Computed values

Q: What does PBEsol give for Ti5O2 in No. 15 (remark: without LO-TO splitting)?
A: The highest zone-center phonon frequency is 544 cm-1.